Calculations on AlGaN2 (P4/mmm, #123) (under uniaxial strain of -1.5% in the [110] direction) with PET-OMat-S (machine-learned potential) yield an energy relative to the unstrained cell of 1.643 meV/atom and a uniaxial stress, positive in tension of -3.944 GPa.
With rigid-ion Morse (force field), we obtain for rock-salt strontium oxide (Fm-3m, #225) (+1% biaxial strain parallel to (111)) an energy relative to the unstrained cell of 1.181 meV/atom and a mean in-plane stress, positive in tension of 1.099 GPa.